Calculated properties

* tetragonal (P42/nmc) HfO2 with Be on 9.38% of the cation sites and compensating vacancies on 4.69% of the O sites, stress-free, one quasi-random Hf29Be3O61 cell: HSE06 on r²SCAN+rVV10 geometries (remark: not checked against measurements; the tetragonal cell is distorted, and is tetragonal only on average) calculated band gap (counting any defect levels) 5.94 eV
* t-ZrO2:Sr (P42/nmc) with 3.12% Sr on the cation sublattice and 1.56% charge-compensating V_O on the O sublattice, in-plane lattice fixed to the polar phase's (111) plane at -2% biaxial strain, most stable orientation of this phase, one Zr31SrO63 special quasirandom structure: r²SCAN+rVV10 (remark: this method missed its lab check) mean static permittivity (at fixed strain) 43.4, static permittivity normal to the film (at fixed strain, with its fourfold axis at about 55° to the film's normal) 52.0, lowest principal static permittivity (at fixed strain) 24.6, middle principal static permittivity (at fixed strain) 44.9, highest principal static permittivity (at fixed strain) 60.6
* 3C-SiC (space group F-43m) doped with 3.0×10²¹ cm⁻³ B occupying 6.25% of the C sites, neutral dopants on a regular lattice, r2SCAN cell of the dopant-free crystal, SOC off: TASK on r²SCAN geometries (remark: not checked against measurements) Fermi level below the valence band edge (undoped host with as many holes in rigid bands) 0.274 eV, density of states at the Fermi level (undoped host with as many holes in rigid bands) 1.5e+22 per eV per cm³
* gas-phase dissociative ionization e⁻ + SnHEt3 → SnEt3⁺ + H + 2 e⁻: B2GP-PLYP-D3(BJ)//ωB97X-D3(BJ) (remark: not checked against measurements) thermochemical threshold energy at 0 K 9.21 eV
* normal Ga-O bond near the interface of a-HfO2 on a-InGa3Zn2O8, 2.2 Å into the amorphous InGa3Zn2O8 from interface 1, total charge 0, reaction: Ga-O + HF → Ga-F + H-O: HISS (remark: one path at one site in one model; the bonds that change differ from those named; an end point may not be fully relaxed; more than one step, with one saddle converged; not checked against measurements) energy of the transition state relative to the neutral site alone and HF in the gas 0.52 eV
* clean Mo(110) vs. amorphous SiO2 with 4.1 OH/nm², initial uptake of MoCl5 after the inhibitor N,N-dimethylaniline (100 Pa; a full layer wherever it stays), precursor partial pressure 10 Pa: transition-state theory on r²SCAN+rVV10 (no better than guessing on published processes) (remark: this method missed its lab check on sticking probabilities; first steps on ideal surfaces, not a film's selectivity; one patch of a glass that a learned potential made; the slab has a lower form; this approach missed its lab check on selectivity; uptake on Mo(110) may be too high; uptake on SiO2 may be too low) log10 of the uptake rate on Mo(110) over that on SiO2 (250 °C) 1.0, log10 of the uptake rate on Mo(110) over that on SiO2 (400 °C) 1.8, log10 of the uptake rate on Mo(110) over that on SiO2 (550 °C) 2.2
* monoclinic (P21/c) Hf0.25Zr0.75O2 with Ge on 6.25% of the cation sites, stress-free, one quasi-random Zr23Hf7Ge2O64 cell: PBEsol (remark: not checked against measurements) shortest edge of the pseudocubic cell 5.107 Å, middle edge of the pseudocubic cell 5.151 Å, longest edge of the pseudocubic cell 5.319 Å
* amorphous In2O3, O atom (bonded to 3 In at 2.10 to 2.13 Å), defect-free, quenched sample 2: r2SCAN (remark: such values missed their lab check; a learned potential made the glass) quadrupole coupling C_Q of ¹⁷O 5.25 MHz, field-gradient asymmetry η 0.89
* GaAs, C interstitial defect, charge 0, spin 1, about Cs symmetry, nucleus: As with 4 Ga at 2.42 to 2.46 Å, 4.92 Å from the atom with the most spin, mean of 2 alike: PBEsol on HSE06 geometries (remark: the isotropic part lacks core polarization; in a test radical the isotropic part was over 25% off the all-electron value) isotropic ⁷⁵As hyperfine coupling a 33.2 MHz, axial ⁷⁵As hyperfine coupling b (A∥ = a + 2b) 5.79 MHz
* bare TiN(100) vs. a-SiO2, σ(OH) = 4.1 nm⁻², initial uptake of tricarbonyl(trimethylenemethane)ruthenium after the inhibitor butyl(dimethylamino)dimethylsilane (100 Pa; a layer with a one-molecule gap in each cell wherever it stays), precursor partial pressure 10 Pa: transition-state theory on optB88-vdW//r²SCAN+rVV10 (no better than guessing on published processes) (remark: r2SCAN+rVV10 missed its lab check on sticking probabilities; first steps on ideal surfaces, not a film's selectivity; one patch of a glass that a learned potential made; the limits are for a further step that takes 1 s or no time; the reference surface relaxed to a lower form; the slab has a lower form; this approach missed its lab check on selectivity; uptake on SiO2 is rough) lower limit of log10 of the uptake rate on TiN(100) over that on SiO2 (150 °C) 8.3, lower limit of log10 of the uptake rate on TiN(100) over that on SiO2 (250 °C) 4.3, lower limit of log10 of the uptake rate on TiN(100) over that on SiO2 (350 °C) 1.7, upper limit of log10 of the uptake rate on TiN(100) over that on SiO2 (150 °C) 10.1, upper limit of log10 of the uptake rate on TiN(100) over that on SiO2 (250 °C) 10.6, upper limit of log10 of the uptake rate on TiN(100) over that on SiO2 (350 °C) 10.8
* F-substituted a-InGaZnO4 (initially bare, 0.9 O nm⁻² replaced, 2 F for each), reaction O(surface) + 2 HF(g) → 2 F(surface) + H2O(g), 1.16 nm² slab cell: RPBE//r²SCAN+rVV10 (remark: not checked against measurements; one patch of a glass that a learned potential made) mean reaction energy (from zero up to this coverage) -1.17 eV
* pair of neutral Cu and I atoms in vacuum, zero of energy at infinitely separated atoms, lowest electronic state obtained: scalar-relativistic Hartree-Fock (remark: not checked against measurements) interaction energy (0.7 Å apart) 723.4 eV, interaction energy (0.8 Å apart) 442.1 eV, interaction energy (0.9 Å apart) 267.9 eV, interaction energy (1 Å apart) 162.9 eV, interaction energy (1.1 Å apart) 100.6 eV, interaction energy (1.2 Å apart) 63.24 eV